Calculated properties

crystal, symmetry, case, method, theoretical band gap [eV]
Hf3SSe3Te2, "Cm, monoclinic", -2.25% [010] uniaxial strain, r²SCAN+rVV10, 0.0